First-principles data

crystal & case & theory & remark & result \\
\hline
regular Si–O bond near the SiO$_{2}$/Al$_{0.25}$Ga$_{0.75}$N interface on the polar faces & 1.4 Å into the amorphous SiO2 from interface 2, the N face, (000-1), of Al0.25Ga0.75N against SiO2, total charge 0, reaction: Si-O + H2 → Si-H + H-O & r2SCAN + harmonic transition-state theory & one path at one site in one model; the bonds that change differ from those named; the reactants have a lower arrangement; only H's modes are counted; no tunnelling; not checked against measurements & forward-rate isotope ratio, H over D, at T = 125 °C 1.1; forward-rate isotope ratio, H over D, at T = 400 °C 1.5 \\
normal Si-O bond near the interface of (001) monoclinic HfO$_{2}$ on amorphous SiO$_{2}$ & 0.6 Å into the amorphous SiO2 from interface 2, total charge 0, reaction: Si-O + H2 → Si-H + H-O & r2SCAN + harmonic transition-state theory & one path at one site in one model; the bonds that change differ from those named; only H's modes are counted; no tunnelling; not checked against measurements & forward-rate isotope ratio, H over D, at T = 125 °C 0.9; forward-rate isotope ratio, H over D, at T = 400 °C 1.3; k$_{H}$/k$_{D}$ for the reverse reaction at 125 °C 2.7; k$_{H}$/k$_{D}$ for the reverse reaction at 400 °C 1.9 \\
O vacancy near the interface of SiO$_{2}$ on Si$_{0.75}$Ge$_{0.25}$(001) at the in-plane lattice constant of Si & 0.1 Å into the amorphous SiO2 from interface 1, total charge +1, reaction: Si-H-Si → Si-Si + H on a nearby anion & r2SCAN + harmonic transition-state theory & one path at one site in one model; more than one step, with one saddle converged; only H's modes are counted; no tunnelling; not checked against measurements & forward-rate isotope ratio, H over D, at T = 125 °C 2.4; forward-rate isotope ratio, H over D, at T = 400 °C 1.8; k$_{H}$/k$_{D}$ for the reverse reaction at 125 °C 4.9; k$_{H}$/k$_{D}$ for the reverse reaction at 400 °C 2.6 \\
•Ga≡As3 defect near the HfO$_{2}$/GaAs(110) interface & 1.0 Å into the GaAs from interface 2, the lower (110) face of GaAs against HfO2, total charge 0, reaction: Ga• + HCl → Ga-Cl + H & r2SCAN + harmonic transition-state theory & one path at one site in one model; the released atom ends up bonded, not free; only H's modes are counted; no tunnelling; not checked against measurements & forward-rate isotope ratio, H over D, at T = 125 °C 3.4; forward-rate isotope ratio, H over D, at T = 400 °C 2.2; k$_{H}$/k$_{D}$ for the reverse reaction at 125 °C 2.0; k$_{H}$/k$_{D}$ for the reverse reaction at 400 °C 1.6 \\